First-principles data

HSE06 predicts that a near-interface C dangling bond (top-layer C_Si, three C–C back bonds) in model 4 of polar-face 4H-SiC/SiO2 (1.1 Å into the 4H-SiC from interface 1, the Si face, (0001), of 4H-SiC against SiO2) (remark: one site in one model; one charge is only metastable; this method failed its lab check) has a vertical charge transition level (charge 0 to -1) above the valence-band maximum of 4H-SiC of 3.56 eV, a reorganisation energy released in charge state -1 after vertical charge transition from 0 of 0.21 eV, a vertical charge transition level (charge -1 to 0) above the valence-band maximum of 4H-SiC of 3.09 eV, a reorganisation energy released in charge state 0 after vertical charge transition from -1 of 0.27 eV and a 1D configuration coordinate offset ΔQ, charge states 0/-1 of 0.8 amu^½ Å.